| crystal | space group | case | functional | remark | result |
|---|---|---|---|---|---|
| 4H-SiC | - | Mg-Si pair (Mg_Si–Si_C), on the quasi-cubic site of C and the quasi-cubic site of Si, net spin 0 μB at charge 0 and 1 μB at charge -1 | HISS | such values missed their lab check | PL band width W(0 K) for electron capture by the 0 state 0.38 eV; emission FWHM at 0 K for hole capture in charge state -1 0.35 eV |
| diamond cubic Si | Fd-3m | C on Si's site next to C on Si's site, net spin 1 μB at charge -1 and 0 μB at charge -2 | DD-r²SCAN | the pair isn't bound at some charges; such values missed their lab check | emission FWHM at 0 K for hole capture in charge state -2 0.12 eV |
| beta-Si3N4 | - | C-Hf pair (C_Si–Hf_Si), spin magnetic moments of 0 and 1 μB in charge states -2 and -3, respectively | DFT-r2SCAN | it has rearranged away from the named sites; such values missed their lab check | emission FWHM at 0 K for hole capture in charge state -3 0.61 eV |
| 2H-AlN | - | Be-vacancy pair (Be_Al–V_N), spin magnetic moments of 0 and 1 μB in charge states 0 and -1, respectively | DFT-HSE06 | such values missed their lab check | emission FWHM at 0 K for hole capture in charge state -1 0.54 eV |
| zinc-blende SiGe | F-43m | interstitial Cu, an ordered alloy, net spin 0 μB at charge +1 and 1 μB at charge 0 | DFT-r2SCAN | such values missed their lab check | PL band width W(0 K) for electron capture by the +1 state 0.05 eV; emission FWHM at 0 K for hole capture in charge state 0 0.05 eV |
| ordered Hf0.5Zr0.5O2 | Pc | La-vacancy pair (La_Zr–V_O), at an O site coordinated by 1 Hf and 2 Zr (mean distance 2.11 Å), magnetic moment 0 μB in charge state -1 and 1 μB in charge state -2 | HISS | one charge is never the lowest (negative U); the host also self-traps holes; such values missed their lab check | emission FWHM at 0 K for hole capture in charge state -2 0.51 eV |
| monoclinic HfO2 | P21/c | Si-vacancy pair (Si_Hf–V_O), 3-fold Hf-coordinated O site, mean distance 2.08 Å, total magnetic moment 0 μB for q = 0 and 1 μB for q = -1 | DD-r²SCAN | one vibration describes it poorly; the host also self-traps holes; such values missed their lab check | emission FWHM at 0 K for hole capture in charge state -1 0.39 eV |
| α-Al2O3 | R-3c | As on Al's site, net spin 1 μB at charge -1 and 0 μB at charge -2 | DFT-r2SCAN | such values missed their lab check | emission FWHM at 0 K for hole capture in charge state -2 0.67 eV |